| Crystal | Symmetry | Functional | Result |
|---|---|---|---|
| MgCu24Al7 | Imm2 | r²SCAN | shear modulus 51 GPa; Young's modulus 136 GPa |
| RbFeF4 | P4/mmm | r2SCAN+U | B0 55 GPa |
| GeSiTe₃ | No. 162 | r2SCAN+D4 | density 5.49 g/cm^3; E_compound − E_competing phases 15 meV/atom; density of states at the Fermi level 0.47 per eV per atom |
| WTi₂O₆ | No. 162 | r²SCAN | B0 257 GPa |
| CaRh3Ge2 | P6/mmm | r²SCAN | density 8.03 g/cm^3; E_compound − E_competing phases 11 meV/atom; energy of cohesion 5.12 eV/atom; density of states at the Fermi level 0.36 per eV per atom |
| Ta₂TiC₂ | No. 15 | r²SCAN | B0 233 GPa |
| Ge₂SiO₆ | No. 72 | r²SCAN | volume per atom 15.1 Å3/atom |
| ZrAl4C4 | P-3m1 | GGA-PBEsol | magnetic moment per atom 0.00 Bohr magnetons per atom |
| Cs2Pb2Te3 | I213 | r2SCAN+rVV10 | volume per atom 53.8 Å3/atom |
| GaInCu₂Te₂Se₂ | No. 5 | r2SCAN+rVV10 | density 5.89 g/cm^3; E_compound − E_competing phases 34 meV/atom; energy of cohesion 3.46 eV/atom |
| Ge₂Sb₂Se₅ | No. 11 | r2SCAN+rVV10 | magnetic moment per atom 0.00 Bohr magnetons per atom |
| AlCoFe₂ | No. 71 | r²SCAN | formation energy from the elements -0.24 eV/atom |